DFT results

## As₂Te₃(001) (C2/m) on top of Si(100) (Fd3̄m), coincidence cell 2
r2SCAN+rVV10 results
work of separation: 1.24 J/m²
shortest distance across: 2.38 Å
interface dipole: -0.0398 eV

## I4/mmm Ba2SnO4(001) on Fm-3m NaBr(100)
r2SCAN+rVV10 results
work of separation: 0.647 J/m²
shortest distance across: 2.47 Å
interface dipole: -2.01 eV

## Fm-3m BaF2(111) on P63/mmc WSe2(0001)
r2SCAN+rVV10 results
work of separation: 0.269 J/m²
shortest distance across: 3.03 Å
interface dipole: 1.04e-05 eV

## MnPt(110) (P4/mmm) on top of RbHoSe₂(0001) (R3̄m)
r2SCAN+rVV10 results
remark: this method failed a lab check: work of separation
work of separation: 0.387 J/m²